First-principles data

| Compound | Space group | System | Theory | Computed widest gap in the density of states around EF [eV] | Computed energy separation between the highest filled and lowest empty states [eV] |
|---|---|---|---|---|---|
| sodium cadmium titanium oxide (Na2CdTiO4) | #82 | point defect F_{O}, 1 in 16 | HSE | 3.808 | 0.000 |